DFT results

DFT-LDA run on CoCuAl2 (No. 65), Au(Cu) (next to 6 Al and 4 Co), substituted fraction x = 1/9 finished: lattice parameter a = 4.950 Å, unit cell dimension b = 8.451 Å, lattice constant c = 7.960 Å, average distance from the dopant site to its 10 nearest neighbors = 2.512 Å, change in cell volume per atom = 1.679 %
DFT-LDA run on Sc2InAlN4 (No. 10), Sr(Sc) (site 1 of 2), -0.5% biaxial strain in the (001) plane (indexed on the ordered cell), 1 in 8 finished: lattice parameter a = 5.281 Å, unit cell dimension b = 3.118 Å, lattice constant c = 5.511 Å, average distance from the dopant site to its 6 nearest neighbors = 2.310 Å, change in cell volume per atom = 1.649 %
DFT-LDA run on PtHgSi2 (P-3m1) finished: lattice parameter a = 3.941 Å, lattice constant c = 5.433 Å, ρ = 10.27 g/cm3, mean nearest-neighbour distance = 2.521 Å, average bond length from Hg to its 8 closest atoms = 2.852 Å
GGA-PBE run on PdNiSi2 (No. 31) finished: lattice parameter a = 3.408 Å, unit cell dimension b = 5.435 Å, lattice constant c = 5.921 Å, ρ = 6.701 g/cm3, mean nearest-neighbour distance = 2.357 Å, minimum distance between any two atoms = 2.357 Å
GGA-PBE run on zinc-blende ZnS, N(S), substituted fraction x = 1/16 finished: lattice parameter a = 5.389 Å, average distance from the dopant site to its 4 nearest neighbors = 1.978 Å, change in cell volume per atom = -3.197 %
GGA-PBEsol run on GeSi3 (No. 156), In(Si) (site 8 of 12), substituted fraction x = 1/48 finished: lattice parameter a = 3.872 Å, lattice constant c = 25.63 Å, average distance from the dopant site to its 4 nearest neighbors = 2.519 Å, change in cell volume per atom = 0.848 %
GGA-PBE run on Cs3SbAsI9 (No. 156) finished: lattice parameter a = 8.559 Å, lattice constant c = 10.49 Å
GGA-PBE run on fcc Co (remark: doubtful) finished: lattice parameter a = 3.449 Å, ρ = 9.541 g/cm3, mean nearest-neighbour distance = 2.439 Å, minimum distance between any two atoms = 2.439 Å [measured: a = 3.552 Å (fcc, 298 K, metastable phase), density 8.7 g/cm³ (α, fcc, high-temperature phase)]